DFT results

LAK on r2SCAN geometries predicts that an O atom (bonded to 1 In, 1 Ga and 1 Zn; 2.68 Å from the defect) at an O vacancy holding two H (charge 0; as two H on metals; the missing O was bonded to 2 In and 1 Zn; nearest metals In at 2.1 Å, In at 2.5 Å, Zn at 2.5 Å, Zn at 2.6 Å and Zn at 3.7 Å) in low-density amorphous InGaZnO4 (4.75 g/cm³) (remark: such values missed their lab check; a learned potential made the glass) has an electric quadrupole coupling constant C_Q of the O-17 nucleus of 4.65 MHz.